Computed values

PBEsol ΔSCF on r2SCAN+rVV10 geometries predicts that a C atom (in C8H21N2Si; bonded to 3 H and C; one of 6 alike) of reacted SiH2(NHtBu)2 (split into C8H21N2Si (on O) and H (on Mo)) on Mo(110)-(2×1) with 0.5 ML of O in threefold hollow sites (coverage = 0.55/nm2) (remark: its lab check passed, but had no case like this; other products may be lower) has a C 1s binding energy (referenced to the Fermi level, calibrated to one measured line) of 284.60 eV.
PBEsol ΔSCF on r2SCAN+rVV10 geometries gives a C atom (in C4H11O3Ti; bonded to 2 H, O and C; one of 2 alike) of the adsorbed product of the step O-Ti(OEt)3* + H2O → O-Ti(OH)(OEt)2* + EtOH (earlier: Ti(OEt)4 monomer binds at O-H and loses OEt as EtOH) on hydroxylated anatase TiO2(001), with 4.7 terminal OH per nm² (coverage 0.78 per nm²) (remark: its lab check passed, but had no case like this; the real surface's full reconstruction is left out; the product may have lower forms) a C 1s BE (vs. E_vac of the adsorbate-free surface, one-point calibration to experiment) of 291.51 eV.
r2SCAN ΔSCF on r2SCAN+rVV10 geometries gives a C atom (bonded to H, 2 C and Hf; one of 8 alike) of intact adsorbed Hf(MeCp)2Me(OMe) on amorphous Al2O3 with 7.2 OH per nm² (coverage 0.45 per nm²) (remark: its lab check passed, but had no case like this; one small patch, and a learned potential made the glass; the surface is metastable, as it has a lower form; a bond of the surface opens) a C 1s BE (vs. E_vac of the adsorbate-free surface, one-point calibration to experiment) of 289.42 eV.
PBEsol ΔSCF on r2SCAN+rVV10 geometries gives a C atom (bonded to 3 H and N; one of 8 alike) of intact adsorbed Zr(NMe2)4 on bare β-Si3N4(0001) (coverage 0.67 per nm²) (remark: its lab check passed, but had no case like this; the surface is metastable, as it has a lower form; partly dissociated, with a bond stretched by over 18%) a C 1s BE (vs. E_vac of the adsorbate-free surface, one-point calibration to experiment) of 291.27 eV.
r2SCAN ΔSCF on r2SCAN+rVV10 geometries gives a C atom (in C3H9Si; bonded to 3 H and Si; one of 3 alike) of reacted SiHMe3 (split into C3H9Si (on Pt) and H (on Pt)) on pristine platinum (111) substrate (coverage = 0.94/nm2) (remark: its lab check passed, but had no case like this; other products may be lower) a C 1s binding energy (referenced to the Fermi level, calibrated to one measured line) of 282.98 eV.
PBEsol ΔSCF on r2SCAN+rVV10 geometries gives a C atom (bonded to 3 H and N; one of 4 alike) of intact adsorbed Hf(NEtMe)4 on clean AlN(101̄0) slab (coverage = 0.59/nm2) (remark: its lab check passed, but had no case like this; partly dissociated, with a bond stretched by over 18%; at best metastable, as a reacted form is lower) a C 1s BE (vs. E_vac of the adsorbate-free surface, one-point calibration to experiment) of 290.26 eV.
RPBE ΔSCF on r2SCAN+rVV10 geometries predicts that a C atom (bonded to 3 C and Ru; C-C 1.41 to 1.49 Å, C-Ru 2.28 Å) of intact adsorbed (2,4-dimethylpentadienyl)(ethylcyclopentadienyl)ruthenium on clean RuAl(110) slab (coverage = 1.00/nm2) (remark: its lab check passed, but had no case like this; partly dissociated, with a bond stretched by over 18%) has a C 1s binding energy (referenced to the Fermi level, calibrated to one measured line) of 284.72 eV.
r2SCAN ΔSCF on r2SCAN+rVV10 geometries predicts that a C atom (in a molecule with no bond to the surface; bonded to 2 H and 2 C; one of 5 alike) of intact adsorbed (1,5-cyclooctadiene)(ethylcyclopentadienyl)iridium on (101) surface of α-cristobalite SiO₂ with a single-silanol density of 4.9 nm⁻² (coverage = 0.61/nm2) (remark: its lab check passed, but had no case like this) has a C 1s BE (vs. E_vac of the adsorbate-free surface, one-point calibration to experiment) of 290.01 eV.
r2SCAN ΔSCF on r2SCAN+rVV10 geometries gives a C atom (in C4H10Ga; bonded to 3 H and C; one of 2 alike) of reacted GaEt3 (split into C4H10Ga (on Ge) and C2H5 (on Ge)) on clean (100) surface of germanium with p(2×2) ordering of buckled dimers (coverage = 0.78/nm2) (remark: its lab check passed, but had no case like this; other products may be lower) a C 1s BE (vs. E_vac of the adsorbate-free surface, one-point calibration to experiment) of 289.32 eV.
PBEsol ΔSCF on r2SCAN+rVV10 geometries gives a C atom (bonded to 3 H and N) of intact adsorbed MeNH2 on OH-terminated m-HfO₂(1̄11) (terminal OH: 2.3 nm⁻², bridging OH: 2.3 nm⁻²) (coverage = 0.76/nm2) (remark: its lab check passed, but had no case like this) a C 1s BE (vs. E_vac of the adsorbate-free surface, one-point calibration to experiment) of 291.15 eV.
RPBE ΔSCF on r2SCAN+rVV10 geometries gives a C atom (bonded to H and 2 C, and to Ta of the surface; one of 2 alike) of intact adsorbed thiophene on bare cubic TaN(100), distorted (coverage 0.65 per nm²) (remark: its lab check passed, but had no case like this; the thin slab distorts; the surface is metastable, as it has a lower form; the slab is probably too thin, so it may be 0.4 eV off) a C 1s binding energy (referenced to the Fermi level, calibrated to one measured line) of 284.73 eV.
r2SCAN ΔSCF on r2SCAN+rVV10 geometries predicts that a C atom (bonded to O and Mo, and to Cu of the surface) of intact adsorbed Mo(CO)6 on clean Cu₂O(111) slab (coverage = 0.81/nm2) (remark: its lab check passed, but had no case like this; another termination may be more stable; the surface is metastable, as it has a lower form; partly dissociated, with a bond stretched by over 18%; includes a rearrangement of the slab; a bond of the surface opens; less sure, as electrons probably drifted into a level that the hole pulls down) has a C 1s BE (vs. E_vac of the adsorbate-free surface, one-point calibration to experiment) of 291.51 eV.
r2SCAN ΔSCF on r2SCAN+rVV10 geometries gives a C atom (in CHO2; bonded to H and 2 O) of reacted HCOOH (split into CHO2 (on La) and H (on O)) on hydroxylated (0001) surface of hexagonal La₂O₃ with 10.0 OH groups per nm² (coverage = 0.83/nm2) (remark: its lab check passed, but had no case like this; one of several forms of this termination; the surface is metastable, as it has a lower form; other products may be lower; a little less sure, as it converged slowly) a C 1s BE (vs. E_vac of the adsorbate-free surface, one-point calibration to experiment) of 291.98 eV.
RPBE ΔSCF on r2SCAN+rVV10 geometries gives a C atom (bonded to 3 H and C) of intact adsorbed (1,5-cyclooctadiene)(ethylcyclopentadienyl)iridium on Ir(111) surface with a 1/4 ML (2×2) oxygen overlayer in fcc hollow sites (coverage = 0.98/nm2) (remark: its lab check passed, but had no case like this; the hole is probably overscreened in this small cell) a C 1s binding energy (referenced to the Fermi level, calibrated to one measured line) of 285.07 eV.
r2SCAN ΔSCF on r2SCAN+rVV10 geometries predicts that a C atom (in CH3; bonded to 3 H, and to Si of the surface) of reacted AlMe2Cl (split into CH3AlCl (on Ge and Si) and CH3 (on Si)) on bare Si0.5Ge0.5(100), with buckled dimers (p(2×2)) (coverage 0.82 per nm²) (remark: its lab check passed, but had no case like this; one random arrangement of the alloy; other products may be lower) has a C 1s BE (vs. E_vac of the adsorbate-free surface, one-point calibration to experiment) of 288.84 eV.
PBEsol ΔSCF on r2SCAN+rVV10 geometries gives a C atom (in C2H6Ga; bonded to 3 H and Ga; one of 2 alike) of reacted GaMe3 (split into C2H6Ga (on Si) and CH3 (on Si)) on Si(111)-2×2 with adatoms plus rest atoms, clean (coverage = 0.65/nm2) (remark: its lab check passed, but had no case like this; the real surface's full reconstruction is left out; other products may be lower) a C 1s BE (vs. E_vac of the adsorbate-free surface, one-point calibration to experiment) of 288.74 eV.
RPBE ΔSCF on r2SCAN+rVV10 geometries gives a C atom (in C8H13Pt; bonded to H, 2 C and Pt; one of 4 alike) of the adsorbed product of the step Pt(MeCp)Me3 → Pt(MeCp)Me2* + Me* on pristine rhodium (111) substrate (coverage = 1.01/nm2) (remark: its lab check passed, but had no case like this; the product may have lower forms; a charge-transfer final state, so the main line may lie higher) a C 1s binding energy (referenced to the Fermi level, calibrated to one measured line) of 284.15 eV.
PBEsol ΔSCF on r2SCAN+rVV10 geometries predicts that a C atom (bonded to 2 H, O and C) of intact adsorbed SiMe3(OEt) on hydroxylated monoclinic ZrO2(-111), with 4.5 bridging OH per nm² (coverage 0.75 per nm²) (remark: its lab check passed, but had no case like this; a bond of the surface opens) has a C 1s BE (vs. E_vac of the adsorbate-free surface, one-point calibration to experiment) of 291.73 eV.
r2SCAN ΔSCF on r2SCAN+rVV10 geometries gives a C atom (in C5MoO5; bonded to O and Mo; one of 2 alike) of reacted Mo(CO)6 (split into C5MoO5 (on Ni) and CO (on Ni)) on pristine nickel (111) substrate (coverage = 1.20/nm2) (remark: its lab check passed, but had no case like this; other products may be lower) a C 1s binding energy (referenced to the Fermi level, calibrated to one measured line) of 285.60 eV.
HSE06 ΔSCF on r2SCAN+rVV10 geometries gives a C atom (in C5H13InNO; bonded to 2 H, C and In) of the adsorbed product of the step O-InMe(dmp)* + H2O → O-In(OH)(dmp)* + CH4 (earlier: InMe2(dmp) binds at O-H and loses Me as CH4; dmp = 3-dimethylaminopropyl) on hydroxylated (0001) slab of wurtzite ZnO (bridging OH: 5.6 nm⁻²) (coverage = 0.92/nm2) (remark: its lab check passed, but had no case like this; the slab has an unscreened polarization field; the slab's own field lowers the top's lines by roughly 0.2 eV against the substrate's; the product may have lower forms) a C 1s BE (vs. E_vac of the adsorbate-free surface, one-point calibration to experiment) of 287.42 eV.
PBEsol ΔSCF on r2SCAN+rVV10 geometries predicts that a C atom (bonded to 2 H, C and P) of intact adsorbed BuPO3H2 on pristine copper (111) substrate (coverage = 0.67/nm2) (remark: its lab check passed, but had no case like this) has a C 1s binding energy (referenced to the Fermi level, calibrated to one measured line) of 285.05 eV.
HSE06 ΔSCF on r2SCAN+rVV10 geometries gives a C atom (in C5HF6O2; bonded to O and 2 C) of reacted hexafluoroacetylacetone (enol) (split into C5HF6O2 (on Ga and N) and H (on N)) on clean GaN(101̄0) slab (coverage = 1.01/nm2) (remark: its lab check passed, but had no case like this; other products may be lower) a C 1s BE (vs. E_vac of the adsorbate-free surface, one-point calibration to experiment) of 291.85 eV.
HSE06 ΔSCF on r2SCAN+rVV10 geometries predicts that a C atom (in C2H6N; bonded to 3 H and N; one of 2 alike) of the adsorbed product of the step Hf(NMe2)4 → Hf(NMe2)3* + NMe2* on clean InAs(110) slab (coverage = 0.64/nm2) (remark: its lab check passed, but had no case like this; the product may have lower forms) has a C 1s BE (vs. E_vac of the adsorbate-free surface, one-point calibration to experiment) of 289.33 eV.
r2SCAN ΔSCF on r2SCAN+rVV10 geometries predicts that a C atom (in C4H10NSi; bonded to 3 H and N; one of 2 alike) of reacted SiMe2(NMe2)2 (split into C4H10NSi (on Ti), 2 × H (on Ti) and C2H6N (on Ti)) on bare Ti(0001) (coverage 0.84 per nm²) (remark: its lab check passed, but had no case like this; other products may be lower; the hole is probably overscreened in this small cell; a charge-transfer final state, so the main line may lie higher) has a C 1s binding energy (referenced to the Fermi level, calibrated to one measured line) of 286.09 eV.
HSE06 ΔSCF on r2SCAN+rVV10 geometries predicts that a surface C atom (bonded to 3 C, and to Al of the adsorbate; 0.1 Å above the adsorbate-free surface's top heavy atom) beside reacted AlMe2Cl (split into CH2AlCl (on C), CH3 (on C) and H (on C)) on symmetrically dimerized bare diamond(100)(2×1) surface (coverage = 0.99/nm2) (remark: its lab check passed, but had no case like this; other products may be lower) has a C 1s BE (vs. E_vac of the adsorbate-free surface, one-point calibration to experiment) of 289.61 eV and a C 1s core-level shift with respect to the substrate line of -1.39 eV.
HSE06 ΔSCF on r2SCAN+rVV10 geometries predicts that a C atom (in C3H9Si; bonded to 3 H and Si; C-Si 1.87 Å; one of 2 alike) of reacted SiMe3Cl (split into C3H9Si (on O) and Cl (on Y)) on hydroxylated bixbyite Y2O3(111), with 3.1 bridging OH per nm² (coverage 0.52 per nm²) (remark: its lab check passed, but had no case like this; other products may be lower) has a C 1s BE (vs. E_vac of the adsorbate-free surface, one-point calibration to experiment) of 288.23 eV.
RPBE ΔSCF on r2SCAN+rVV10 geometries gives a C atom (bonded to H, 2 C and Hf; one of 5 alike) of intact adsorbed HfCp2Cl2 on pristine ruthenium (0001) substrate (coverage = 0.99/nm2) (remark: its lab check passed, but had no case like this; partly dissociated, with a bond stretched by over 18%) a C 1s binding energy (referenced to the Fermi level, calibrated to one measured line) of 284.42 eV.
RPBE ΔSCF on r2SCAN+rVV10 geometries gives a C atom (in CO; bonded to O, and to 2 W of the surface) of the adsorbed product of the step Co(C5H5)(CO)* → Co(C5H5)* + CO* (earlier: CoCp(CO)2 dissociates at its bond to CO) on pristine tungsten (110) substrate (coverage = 0.88/nm2) (remark: its lab check passed, but had no case like this; the product may have lower forms) a C 1s binding energy (referenced to the Fermi level, calibrated to one measured line) of 284.93 eV.